With r²SCAN, against HSE06's band edges, we obtain for a H_i center in Y2O2(O2) (space group #12) a donor ionization energy of 3.69 eV, a trap depth of the deepest defect level, relative to the nearest band edge of 2.05 eV, an acceptor ionisation energy (EA − EV) of 2.05 eV and a formation energy of H_i⁺ at the VBM relative to H2 gas of -1.24 eV.
Calculations on La3Tl (space group #221) with r2SCAN yield a modulus of elasticity in shear of 21 GPa and an elastic modulus of 53 GPa.
Calculations on CaCu3Al2(11-21) surface (space group #191) with r2SCAN yield an E_vac − EF of 3.8 eV.
With HSE06, we obtain for Ga4GeSb2Te (space group #121) a calculated bandgap of 0.8 eV.
Calculations on HfSi29N40 (space group #6) with HSE06 yield a calculated bandgap of 5.1 eV.
With r2SCAN, we obtain for HfWTc2 (space group Fm-3m) a ρ of 14.51 g/cm3, a decomposition energy ΔEd (compound minus competing phases) of -48 meV atom⁻¹, a crystal binding energy relative to isolated atoms of 7.09 eV per atom and a total DOS at the Fermi energy of 0.26 per eV per atom.
With RPA, on RPBE's structures, we obtain for D024 HfPt3(0001) surface (space group #194) an adsorption energy of CO in the random phase approximation of -1.23 eV.
With HSEsol, we obtain for Sr3HgGa8(SeO3)16 (space group #1) a V/N of 13 Å³/atom.
Calculations on a Cu_i center in Sr4HfO6 (space group #167) with r²SCAN, against HSE06's band edges yield a donor ionization energy of 0.89 eV, an acceptor ionisation energy (EA − EV) of 4.59 eV and a trap depth of the deepest defect level, relative to the nearest band edge of 0.90 eV.
With r²SCAN+rVV10, we obtain for the (211) surface of AgCuZnGeTe4 (space group I-4) a surface energy γ of 0.5 J m-2.
With r²SCAN+rVV10, we obtain for CuZnAuSnSe4 (space group #82) a V/N of 24 Å³/atom.
Calculations on Ba2Ga2O5 (space group #61) with HSE06 yield a calculated bandgap of 4.8 eV.